Simulation summary

Crystal & Space group & Functional & Remark & E$_{mix}$ (ref. LiNbO$_{2}$ and LiNbS$_{2}$, both P63/mmc) [meV atom⁻¹] \\
\hline
Li1 Nb1 O1 S1 & C2/m & DFT (PBEsol) & doubtful: the cell and its end members may not have kept one structure & 146.3 \\
Li4 Nb4 O7 S1 & Cm & SOGGA & doubtful: it includes the strain energy of another functional's geometry & 65.52 \\